Calculated properties

compound	case	functional	remark	result
bare Ge(100) in the p(2×2) buckled-dimer reconstruction	surface Ge atom (bonded to 3 Ge, and to Hf of the adsorbate; 0.3 Å below the adsorbate-free surface's top heavy atom) beside the adsorbed product of the step HfCl4 → HfCl3* + Cl*, coverage 0.78 per nm²	r²SCAN ΔSCF on r²SCAN+rVV10 geometries	its lab check passed, but had no case like this; a 3p hole stands in for the 3d one; the product may have lower forms	germanium 3d5/2 ionisation energy referred to the adsorbate-free surface's vacuum level after calibration against a single measured line 33.50 eV; Ge 3d5/2 core-level shift with respect to the substrate line -0.30 eV; Ge 3d5/2 CLS in the initial-state approximation, relative to the substrate peak -0.27 eV; final-state (screening) contribution to the Ge 3d5/2 binding energy shift from the substrate line -0.03 eV
Si0.5Ge0.5(100) with all dimers as OH–Si–Ge–H, alternating in orientation along the row	surface Ge atom (bonded to Si and 3 Ge; 2.7 Å below the surface's top heavy atom; one of 3 alike)	PBEsol ΔSCF on r²SCAN+rVV10 geometries	one random arrangement of the alloy; a 3p hole stands in for the 3d one	Ge 3d5/2 core-electron binding energy (CEBE) relative to vacuum after calibration to a single measured line 33.33 eV; Ge 3d5/2 core-level shift with respect to the substrate line -0.04 eV